First-principles data

With r2SCAN, we obtain for the (100) face of Ca₃LiNi₈O₁₆ (space group No. 1) a surface energy of 1.0 J/m2.
With PBEsol, we obtain for AuCa₃N (space group No. 221) a formation energy of -0.8 eV/atom.
Calculations on PbPdZr (space group No. 216) with r2SCAN yield a formation energy of -0.5 eV/atom.
Calculations on the (100) surface of GeO (space group P212121) with r2SCAN yield a surface energy of 0.4 J/m2.
With DD-r2SCANH with spin-orbit coupling, we obtain for F₆SnTi (space group No. 1) an excess of the least direct gap over the band gap by DD-r2SCANH of 0.00 eV.
Calculations on the (110) face of AlFe (space group No. 123) with r2SCAN yield a work function of 4.6 eV.
Calculations on Ge₂I₂Te (space group No. 166) with r2SCAN+D4 yield a density of 5.44 g/cm³ and an energy above competing phases of 38 meV/atom.
With r2SCAN, we obtain for MgCdInAsSe2 (space group R3m) a net magnetic moment of 0.0 μB/atom.
Calculations on B₄MgRu (space group No. 55) with r2SCAN+rVV10 yield a volume of 9 Å³/atom.
Calculations on Cs₂Ge₂O₃Se₂ (space group No. 215) with HSE06 yield a computed band gap of 3.5 eV.
Calculations on B₄DyFe (space group No. 10) with r2SCAN+DMFT at 600 K with a fixed double counting, paramagnetic, from the conductivity under 0.5 eV yield a plasma energy of the conductivity under 0.5 eV by DMFT of 3.29 eV.
With HSE06+D3, we obtain for SmRhS3 (space group Pnma) a formation energy of -1.6 eV/atom.
Calculations on Hf₄MnS₈ (space group No. 216) with r2SCAN+rVV10 yield a largest atomic moment of 4.09 μB, a magnetisation of 0.00 T, a size of the spin polarisation at Fermi level of 0.00 % and a lead of parallel spins over the best other order of -8 meV per magnetic atom.
With Boltzmann equation in r2SCAN+U, we obtain for KGaV2O7 (space group P21) a share of the lattice thermal conductivity that is tunnelling between modes at 300 K by the Boltzmann equation in r2SCAN+U of 33.10 %, a ratio of the best direction's lattice thermal conductivity to the worst's at 300 K by the Boltzmann equation in r2SCAN+U of 3.09, a lattice thermal conductivity in its worst direction at 300 K by the Boltzmann equation in r2SCAN+U of 0.45 W/(m K), a mean width of the phonons, as a share of their frequency, at 300 K by the Boltzmann equation in r2SCAN+U of 4.86 % and a mean lattice thermal conductivity in r2SCAN+U at 300 K of 1.06 W/(m K).
With r2SCAN's bands fitted to HSE06's (with spin-orbit coupling), we obtain for Ag₃TaTe₄ (space group No. 215) (temperature: 600, bands: hse06, carriers: holes, doping: 19) a band gap of the bands used, in HSE06 with spin-orbit coupling of 1.75 eV.
Calculations on La₃Si₈Th (space group No. 191) with r2SCAN yield a bulk modulus of 89 GPa.